Calculated properties

| compound | symmetry | system | method | remark | result |
|---|---|---|---|---|---|
| gas-phase dissociation GeHMe → GeH + CH3 | - | - | B2GP-PLYP-D3(BJ)//ωB97X-D3(BJ) | not checked against measurements | bond dissociation energy (BDE) at 0 K 2.65 eV |
| OSG (SiCOH) with a Si-CH₂-Si to Si-O-Si ratio of 1:3 (Si₃₂C₁₆O₄₈H₃₂ cell) | - | reaction Si-O + H2O → Si-OH + H-O of one molecule with one Si-O bond, product, one typical site with d(Si–O) = 1.64 Å and ∠Si–O–Si = 131° before reaction, attacked Si bound to 2 O + 2 C, leaving O to 2 Si | r²SCAN+rVV10 | the glass is a bond-switching model | Bader charge on the attacked Si atom 3.02 e; net Bader charge on the departing O -1.45 e; net atomic charge of the molecule's O from Bader analysis -1.47 e; Bader charge on the transferred H atom 0.64 e |
| the reaction Ni(CH2CHCH2)2(g) + 2 SiH3N(CH3)2(g) → NiSi2(s) + 2 CH3NCH2(g) + 3 C2H2(g) + 6 H2(g) | - | - | ωB97M(2) with measured sublimation enthalpies and rev-vdW-DF2's formation energy of the solid | the same calculation in ωB97M-V missed its lab check | ΔH_rxn(298 K) 7.85 eV |
| monoclinic indium gallium zinc oxide InGaZnO₄ | P2/m, monoclinic | Mn replacing Ga, ordered cation arrangement, net magnetization 4 μB (q = 0), 5 μB (q = -1) | HISS + one-dimensional multiphonon theory with HSE06 coupling | other routes probably dominate; such values missed their lab check badly, and real capture can be far faster | direct multiphonon-emission cross section for valence-band hole capture at 300 K, q = -1 8.7e-21 cm² |